Simulation summary

TiMo$_{3}$Se$_{2}$Te$_{6}$ (P3m1) was studied in mBEEF, where its electronic DOS in a window of about ±0.4 eV centered on the Fermi energy equals 0.249 states/eV per atom. Within r²SCAN, Sr$_{2}$NiO$_{2}$Cl$_{2}$ (I4/mmm) (no spin) is found to have an electronic DOS in a window of about ±0.4 eV centered on the Fermi energy of 0.491 states/eV per atom. VPt$_{2}$S$_{2}$Se$_{4}$ (P-3m1) (spins ferromagnetic) was studied in r²SCAN+D3(BJ), where its electronic DOS in a window of about ±0.4 eV centered on the Fermi energy equals 0.427 states/eV per atom, its DOS spin polarization near E$_{F}$ equals 63.10 % and its highest spin moment of any atom equals 1.618 μ_B. Within SCAN, Hf$_{2}$TiPd$_{2}$Ni$_{2}$Sb$_{4}$ (Pm) is found to have an electronic DOS in a window of about ±0.4 eV centered on the Fermi energy of 0.374 states/eV per atom. Mn$_{5}$FeC$_{2}$ (Pmn2$_{1}$) (at 4 GPa) was studied in LDA, where its electronic DOS in a window of about ±0.4 eV centered on the Fermi energy equals 1.137 states/eV per atom. TaCu3Al2 (P63/mmc) was studied in r²SCAN+rVV10+SOC, where its electronic DOS in a window of about ±0.4 eV centered on the Fermi energy equals 0.331 states/eV per atom. PdCu3Au3In5 (P3m1) was studied in GGA-PBEsol, where its electronic DOS in a window of about ±0.4 eV centered on the Fermi energy equals 0.358 states/eV per atom. Within OFR2, TaMoSi$_{2}$C$_{4}$ (P3m1) (P3m1 order with 30% unlike pairs) is found to have an electronic DOS in a window of about ±0.4 eV centered on the Fermi energy of 0.423 states/eV per atom.